wurtzite AlN [P63mc], Ga on Al's site next to Hf on Al's site, charge 0, spin 1/2, about C1 symmetry, nucleus: Al with 4 N at 1.87 to 1.89 Å, 3.27 Å from the atom with the most spin; PBEsol on HSE06 geometries; ²⁷Al quadrupolar coupling constant 1.32 MHz; spin density integrated over the atom's Voronoi cell 0.010 electrons
alpha-aluminium oxide, Zn-vacancy pair (Zn_Al–Vac_Al), charge -2, spin 1, about C1 symmetry, nucleus: Al with 6 O at 1.83 to 1.96 Å, 4.66 Å from the atom with the most spin; PBEsol on HSE06 geometries; ²⁷Al quadrupolar coupling constant -2.33 MHz; spin density integrated over the atom's Voronoi cell -0.002 electrons
rutile TiO2 [P42/mnm], Al on Ti's site next to interstitial H, charge -1, spin 1/2, about C1 symmetry, nucleus: Al with 6 O at 1.87 to 1.97 Å, part of the defect, 3.49 Å from the atom with the most spin; PBEsol on HSE06 geometries (remark: the sign means little, as η is near 1); ²⁷Al quadrupolar coupling constant 3.13 MHz
monoclinic zirconium oxide, Al-H pair (Al_Zr–Hᵢ), charge +1, spin 1/2, about C1 symmetry, nucleus: Al with 6 O at 1.88 to 2.17 Å, part of the defect, 2.95 Å from the atom with the most spin; DFT-HSE06 (remark: a lower, rearranged state exists); ²⁷Al quadrupolar coupling constant 6.95 MHz; asymmetry of the EFG tensor 0.24; spin density integrated over the atom's Voronoi cell -0.003 electrons; p-orbital spin population in the atom's PAW sphere -0.001 electrons; d-orbital spin population in the atom's PAW sphere -0.001 electrons